Calculated properties

Calculations on GaRh₄Sr₂Ge₃ (No. 115) with r²SCAN yield a color coordinate L* of 78, an a* coordinate in CIELAB color space of 3, a b* value of 1 and a C* of 3.

With r²SCAN, we obtain for CuPdMgSr (No. 160) a color coordinate L* of 81, an a* coordinate in CIELAB color space of 2, a b* value of 9 and a C* of 9.

Calculations on Co₂La (No. 191) with r²SCAN yield a color coordinate L* of 81, an a* coordinate in CIELAB color space of 1, a b* value of 2 and a C* of 2.

Calculations on Yb₃P₂S₈ (No. 164) with r²SCAN+rVV10 yield a color coordinate L* of 46, an a* coordinate in CIELAB color space of 1, a b* value of 0.00 and a C* of 1.

Calculations on Ni₄YCa (No. 216) with r²SCAN yield a color coordinate L* of 79, an a* coordinate in CIELAB color space of 5, a b* value of 2 and a C* of 5.

Calculations on Sn₄AuRh₃Ca₂ (No. 115) with r²SCAN yield a color coordinate L* of 78, an a* coordinate in CIELAB color space of 1, a b* value of 10 and a C* of 10.

Calculations on AlCuPdHf (No. 216) with r²SCAN yield a color coordinate L* of 73, an a* coordinate in CIELAB color space of 8, a b* value of 12 and a C* of 15.

Calculations on CuRhFe₂ (No. 123) with r²SCAN yield a color coordinate L* of 83, an a* coordinate in CIELAB color space of 2, a b* value of 5 and a C* of 5.

With r²SCAN, we obtain for Zn₆Ti (No. 166) a color coordinate L* of 72, an a* coordinate in CIELAB color space of 6, a b* value of -9 and a C* of 11.

Calculations on half-Heusler BiNiZr with r²SCAN yield a color coordinate L* of 74, an a* coordinate in CIELAB color space of -4, a b* value of -1 and a C* of 4.

Calculations on Ni₆LiSi₆ (No. 191) with r²SCAN yield a color coordinate L* of 73, an a* coordinate in CIELAB color space of 4, a b* value of 6 and a C* of 7.

Calculations on Ga₂Mg₃Sr₂ (No. 12) with r²SCAN yield a color coordinate L* of 82, an a* coordinate in CIELAB color space of 1, a b* value of 3 and a C* of 3.

Calculations on Sn₆Ir₄Sr (No. 121) with r²SCAN yield a color coordinate L* of 75, an a* coordinate in CIELAB color space of -6, a b* value of 0.00 and a C* of 6.

With r²SCAN, we obtain for In₂Sc (No. 62) a color coordinate L* of 80, an a* coordinate in CIELAB color space of -1, a b* value of 2 and a C* of 2.

Calculations on Ir₂RhNi (No. 12) with r²SCAN yield a color coordinate L* of 90, an a* coordinate in CIELAB color space of 0.00, a b* value of 3 and a C* of 3.

Calculations on La2YGaO (P4/mmm) with r²SCAN yield a color coordinate L* of 80, an a* coordinate in CIELAB color space of 4, a b* value of 4 and a C* of 5.

With r²SCAN, we obtain for CuPt₉Hf₂ (No. 123) a color coordinate L* of 83, an a* coordinate in CIELAB color space of -2, a b* value of 1 and a C* of 2.

Calculations on ScZr2Al6 (P6/mmm) with r²SCAN yield a color coordinate L* of 74, an a* coordinate in CIELAB color space of 3, a b* value of -1 and a C* of 3.

Calculations on PtY₂S (No. 166) with r²SCAN yield a color coordinate L* of 59, an a* coordinate in CIELAB color space of 10, a b* value of 0.00 and a C* of 10.

With r²SCAN+rVV10, we obtain for Sn₂LaSe₄ (No. 63) a color coordinate L* of 72, an a* coordinate in CIELAB color space of -5, a b* value of 0.00 and a C* of 5.

Calculations on PdNi (No. 166) with r²SCAN yield a color coordinate L* of 87, an a* coordinate in CIELAB color space of 0.00, a b* value of 4 and a C* of 4.

With r²SCAN, we obtain for Bi₂Ni₃ (No. 72) a color coordinate L* of 75, an a* coordinate in CIELAB color space of 2, a b* value of 4 and a C* of 5.

With r²SCAN, we obtain for Pt₈MgSr₃ (No. 160) a color coordinate L* of 80, an a* coordinate in CIELAB color space of 1, a b* value of 5 and a C* of 5.

With r²SCAN, we obtain for InAu₂Pd₅Ca₂ (No. 127) a color coordinate L* of 77, an a* coordinate in CIELAB color space of -1, a b* value of 1 and a C* of 1.

With r²SCAN, we obtain for Au₂AgRhLa₄ (No. 166) a color coordinate L* of 77, an a* coordinate in CIELAB color space of -1, a b* value of 2 and a C* of 2.

Calculations on TiS (No. 62) with r²SCAN yield a color coordinate L* of 75, an a* coordinate in CIELAB color space of -1, a b* value of 3 and a C* of 3.

Calculations on CuIrTi₂ (No. 63) with r²SCAN yield a color coordinate L* of 75, an a* coordinate in CIELAB color space of 5, a b* value of 11 and a C* of 12.

With r²SCAN, we obtain for Cu₂RhSc₆ (No. 71) a color coordinate L* of 80, an a* coordinate in CIELAB color space of -2, a b* value of 9 and a C* of 10.

Calculations on AlIr₄Mg₃ (No. 123) with r²SCAN yield a color coordinate L* of 76, an a* coordinate in CIELAB color space of 4, a b* value of 1 and a C* of 4.

Calculations on Sr₆Sb₂ON (No. 225) with r²SCAN+rVV10 yield a color coordinate L* of 52, an a* coordinate in CIELAB color space of -5, a b* value of -14 and a C* of 15.

Calculations on Nb₃ZrB₄ (No. 25) with r²SCAN yield a color coordinate L* of 75, an a* coordinate in CIELAB color space of 2, a b* value of 2 and a C* of 3.

Calculations on Cu₃Pt₂Pd₄ (No. 12) with r²SCAN yield a color coordinate L* of 84, an a* coordinate in CIELAB color space of 0.00, a b* value of 5 and a C* of 5.